Simulation summary

| Crystal | System | Theory | Remark | Result |
|---|---|---|---|---|
| amorphous HfO$_{2}$ with 6.7 OH/nm² | H2O adsorbed on a full inhibitor layer of 1,2,4-triazole (bound by triazole + OH* → C2H2N3* + H2O; 4.2 per nm²), 1.19 nm² cell | rev-vdW-DF2//r2SCAN+rVV10 | r2SCAN+rVV10 missed its lab check on layers' densities and losses; one patch of a glass that a learned potential made | adsorption energy for molecular (undissociated) adsorption, negative if favourable -0.83 eV |
| clean copper (111) surface | reaction [C6H6N]* + Ru(acac)2(CO)2 → acac* + [C6H6N]Ru(acac)(CO)2 (Ru(acac)2(CO)2 = bis(acetylacetonato)dicarbonylruthenium) at a full inhibitor layer of aniline (bound by aniline → C6H6N* + ½ H2; 5.4 per nm²), 1.48 nm² cell, gas at 10 Pa | transition-state theory on optB88-vdW//r2SCAN+rVV10 | not checked against measurements; a surface atom is drawn up, over an unknown barrier; from a constrained structure, not a true saddle; the final products' energy is unknown; with estimated vibrations | log10 of the site-normalised net rate (s⁻¹) at 150 °C, parallel reactions not considered -26.4; log10 of the site-normalised net rate (s⁻¹) at 250 °C, parallel reactions not considered -21.8; log10 of the site-normalised net rate (s⁻¹) at 350 °C, parallel reactions not considered -18.6 |